the dissociation of adsorbed SiH2Cl to adsorbed SiHCl and H on Sc/Si-terminated ScSi(010) (unit cell with c < a < b) was studied in harmonic transition-state theory on RPBE//rev-vdW-DF2 (remark: the barrier may be far too high, as the top wasn't joined to the reactant; no saddle, as the path falls straight to the products), where its log10 of the forward rate coefficient in s⁻¹ at 200 °C equals 6.3, its log10 of the forward rate coefficient in s⁻¹ at 300 °C equals 7.4 and its log10 of the forward rate coefficient in s⁻¹ at 400 °C equals 8.1.

*OCFO → *CO2 + *F over Cu(111) was studied in rev-vdW-DF2 (remark: not checked against measurements), where its reaction energy with each species adsorbed separately equals -0.13 eV.

Within r2SCAN meta-GGA, substitutional Pd on the Zr site in monoclinic zirconium dioxide (net spin 1 μB at charge -1 and 0 μB at charge -2, in a metastable form at charge -2) (remark: a lower electronic state was found) is found to have a configuration-coordinate difference ΔQ between the q = -1 and q = -2 equilibrium geometries of 2.08 amu^½ Å and a maximum ionic displacement between the -1 and -2 charge states of 0.26 angstrom.

The band of the umbrella of CH3 bonded to O (mixed with the antisymmetric deformation of CH3 bonded to O; 2 modes per cell) at the reacting site after the step O-H* + SiPh(OMe)3 → O-SiPh(OMe)2* + MeOH on hydroxylated α-Al2O3(0001), with 15.3 bridging OH per nm² (1.4 nm² cell) was studied in r2SCAN+rVV10 (remark: such values missed their lab check in r2SCAN+rVV10; the product may have lower forms), where its harmonic wavenumber of the lowest mode in the band equals 1467 1/cm and its harmonic vibrational frequency of the band's highest mode equals 1473 1/cm.